DFT results

According to HSE06, Zr3RhPd2Al3(10-10) surface (No. 189) (18.5 Å slab) (remark: doubtful: it includes the strain energy of another functional's geometry) has an E_surf of 2.01 J/m2.
At the r2SCAN level, the (001) surface of In2Sn (C2/m) (19.5 Å film) shows an E_surf of 0.31 J/m2.
According to BEEF-vdW, SrLa4Pt4(100) surface (No. 87) (19.1 Å slab) (remark: doubtful: it includes the strain energy of another functional's geometry) has an E_surf of 0.67 J/m2.
According to LDA, YScPd4Sn2(11-20) surface (No. 166) (11.6 Å slab) (remark: doubtful: it includes the strain energy of another functional's geometry) has an E_surf of 1.46 J/m2.
At the PBEsol level, Rb2TiBr4I2(010) surface (No. 12) (3.7 Å slab) shows an E_surf of 0.09 J/m2.
At the r2SCAN level, Cd2ZnSSe2(11-20) surface (No. 156) (10.3 Å slab) shows an E_surf of 0.38 J/m2.
At the PBEsol level, CdHg2STe2(100) surface (No. 44) (11.2 Å slab) shows an E_surf of 0.22 J/m2.
At the EAM (force field) level, Ta2Co3Au2(0001) surface (No. 166) (6.6 Å slab) shows an E_surf of 0.70 J/m2.
According to HSE06, Mn2Co3Ge(10-10) surface (No. 164) (3.5 Å slab) (remark: doubtful: it includes the strain energy of another functional's geometry) has an E_surf of 1.66 J/m2.
According to r2SCAN, the (110) surface of NbPt4Pd2 (C2/m) (10.7 Å film) has an E_surf of 2.04 J/m2.
According to HSE06, the (100) surface of ZrAu3 (Pmmn) (9.6 Å film) (remark: doubtful: it includes the strain energy of another functional's geometry) has an E_surf of 1.39 J/m2.
At the HISS level, HfTiPd4Al2(11-20) surface (No. 187) (8.4 Å slab) (remark: doubtful: it includes the strain energy of another functional's geometry) shows an E_surf of 1.93 J/m2.
At the PET-OMat-S+D3(BJ) (machine-learned potential) level, Li2UTe3(010) surface (No. 12) (6.4 Å slab) shows an E_surf of 1.05 J/m2.
According to r2SCAN, the (11-20) surface of AgAlSe2 (P3m1) (5.6 Å film) has an E_surf of 0.41 J/m2.
At the rev-vdW-DF2 level, Ta5Nb4Pd(110) surface (No. 123) (9.3 Å slab) (remark: doubtful: it includes the strain energy of another functional's geometry) shows an E_surf of 2.47 J/m2.
At the HSE06 level, Y4AgAl3(110) surface (No. 123) (10.0 Å slab) (remark: doubtful: it includes the strain energy of another functional's geometry) shows an E_surf of 1.13 J/m2.
According to HSE06, Ni7Al3(010) surface (No. 12) (5.4 Å slab) (remark: doubtful: it includes the strain energy of another functional's geometry) has an E_surf of 2.25 J/m2.
At the SevenNet-0 (machine-learned potential) level, the (11-20) surface of SrBeAsH (P3m1) (5.9 Å film) shows an E_surf of 0.57 J/m2.
According to vdW-DF2, the (001) surface of Sr2NF (Fd-3m) (10.6 Å film) (remark: doubtful: it includes the strain energy of another functional's geometry) has an E_surf of 0.53 J/m2.
At the r2SCAN level, LaRhNiP2(100) surface (No. 129) (6.1 Å slab) shows an E_surf of 1.18 J/m2.
At the r2SCAN level, Ta2WCo9(0001) surface (No. 164) (12.4 Å slab) (remark: doubtful: it includes the strain energy of another functional's geometry) shows an E_surf of 2.98 J/m2.
According to PET-MAD-S 1.6 (machine-learned potential), MgCdZn2Te4(11-20) surface (No. 156) (8.8 Å slab) has an E_surf of 0.27 J/m2.
According to r2SCAN+D3(BJ), CaRhSiN(100) surface (No. 129) (7.7 Å slab) has an E_surf of 1.72 J/m2.
At the PET-MAD-S 1.6 (machine-learned potential) level, RhPt3(111) surface (No. 221) (6.7 Å slab) shows an E_surf of 1.85 J/m2.